Computed values

When Fd-3m LiZn(100) on P42/mnm ZnF2(100) is calculated with r2SCAN+rVV10 (remark: this method failed a lab check: work of separation), the W_sep is 1.48 J/m2. When a tetragonal GeO2 (110)/cubic GaN (110) junction, lattice match 2 is calculated with r2SCAN+rVV10 with HSE06 band edges, the valence band offset of GeO2 with respect to GaN is -2.26 eV and the conduction band offset of GeO2 with respect to GaN is -1.51 eV. We ran r2SCAN+rVV10 with HSE06 band edges on a cubic InP (100)/cubic CuI (100) junction, lattice match 2 and found that its valence band offset of InP with respect to CuI is -0.680 eV and its conduction band offset of InP with respect to CuI is -1.85 eV. When the titanium carbide Ti9C4 (space group P31m, No. 157) is calculated with r2SCAN, the G is 81 GPa and the elastic modulus is 205 GPa.